Computed values

| formula | case | functional | remark | result |
|---|---|---|---|---|
| gas-phase reaction Si(OMe)3(OEt) → SiH(OMe)3 + MeCHO | - | PBE0-D3(BJ) | - | transition-state imaginary wavenumber (magnitude) 458 cm-1; breaking C-H bond length in the transition state 1.493 angstrom; breaking Si-O bond length in the transition state 2.165 angstrom; Si-H distance of the forming bond at the TS 1.574 angstrom |
| gas-phase electron-impact dissociative ionization AlCl3(NH3) + e⁻ → NH3⁺ + AlCl3 + 2e⁻ | - | B2GP-PLYP-D3(BJ)//ωB97X-D3(BJ) | not checked against measurements | minimum energy thermochemically required for the reaction at 0 K 11.64 eV |
| tetragonal (P42/nmc) Hf0.5Zr0.5O2 with Ge on 6.25% of the cation sites | clamped to the polar phase's (001) plane at +1% biaxial strain, in its own lowest orientation, one quasi-random Hf15Zr15Ge2O64 cell | r2SCAN | the same calculation in r2SCAN+rVV10 missed its lab check; the tetragonal cell is distorted, and is tetragonal only on average | mean static dielectric constant at fixed strain 28.1; static ε_zz at fixed strain, z along the film normal and the fourfold axis normal to z 34.3; lowest principal low-frequency permittivity at constant strain, electronic plus ionic 18.2; intermediate principal clamped static permittivity ε^S 29.8; highest principal static relative permittivity at constant strain 36.3 |
| bare tetragonal SrTiO3(001), SrO-ended | surface O atom (bonded to 2 Ti and 4 Sr; 2.0 Å below the surface's top heavy atom; one of 16 alike) | r2SCAN ΔSCF on r2SCAN+rVV10 geometries | its lab check passed, but had no case like this; the real surface's full reconstruction is left out | O 1s core ionization energy (vacuum-level reference, calibrated using one measured peak) 532.16 eV; O 1s binding energy shift relative to the substrate peak 0.71 eV; initial-state O 1s chemical shift referenced to the substrate signal 0.50 eV; O 1s XPS shift due to final-state effects, measured from the substrate's own peak 0.21 eV |
| amorphous SiO2 film surface with an areal OH density of 4.1/nm² | reaction Ru(PhEt)(Et-chd) → Ru(PhEt)* + Et-chd (Ru(PhEt)(Et-chd) = (1-ethyl-1,4-cyclohexadiene)(ethylbenzene)ruthenium) at a full inhibitor layer of (dimethylamino)trimethylsilane (bound by SiMe3(NMe2) + H* → SiC3H9* + C2H7N; 2.8 per nm²), cell footprint 1.45 nm² | rev-vdW-DF2//r2SCAN+rVV10 | not checked against measurements; a higher saddle may lie on the way; from a constrained structure, not a true saddle; one patch of a glass that a learned potential made; the constraint may raise the top; the slab has a lower form; the top is only rough | transition-state energy referenced to the reactants at infinite separation 3.78 eV; TS energy on the inhibited surface relative to that on the uninhibited surface, each at its best site 3.37 eV |
| initially bare AlN(10-10), after adsorbing 2.2 Cl per nm² | 0.93 nm² cell | r2SCAN+rVV10 | - | mean Bader charge (added Cl bonded to 1 Al and 1 N) -0.14 e; mean Cl-Al bond length (added Cl bonded to 1 Al and 1 N) 2.666 Å; mean Cl-N bond length (added Cl bonded to 1 Al and 1 N) 1.785 Å |
| gaseous MoI5 | name: molybdenum pentaiodide | binary-encounter-Bethe (BEB) theory on Hartree-Fock orbitals with an ωB97M-V threshold | not checked against measurements; Hartree-Fock's electronic state may differ from DFT's | peak value of the total electron ionisation cross-section Q_ion 29.5 Å²; incident electron energy at maximum ionization cross section 56 eV |
| Si-terminated IrSi(011) surface with one Si atom at 2.7 Å depth replaced by Ti | axes chosen so that b < a < c | RPBE on rescaled rev-vdW-DF2 geometries | the same calculation in rev-vdW-DF2 missed its lab check on pure metals | substitution energy of Ti for Si relative to bulk Ti and bulk Si -0.14 eV |